Simulation summary

DD-PBE0 on HSE06 geometries predicts that S on O's site in InGaZnO4 [P2/m] (Ga and Zn ordered in rows, charge +3, spin 1/2, on the O site with 3 In and 1 Zn at a mean 2.12 Å, about C1 symmetry, nucleus: In with 6 O at 2.13 to 2.23 Å, 3.42 Å from the atom with the most spin) (remark: this charge is never the stable one; the isotropic part lacks core polarization) has a ¹¹⁵In isotropic hyperfine constant of -55.2 MHz and a b(¹¹⁵In) (A∥ = a + 2b) of -1.32 MHz.

HSE06 predicts that Zn on the In site complexed with an In-site vacancy in bixbyite In2O3 (charge -1, spin 1/2, on the In site with 6 O at a mean 2.18 Å and the In site with 6 O at a mean 2.19 Å, about C1 symmetry, nucleus: In with 5 O at 2.09 to 2.20 Å, 3.36 Å from the atom with the most spin) (remark: the isotropic part lacks core polarization) has a ¹¹⁵In isotropic hyperfine constant of -30.6 MHz and a b(¹¹⁵In) (A∥ = a + 2b) of 1.58 MHz.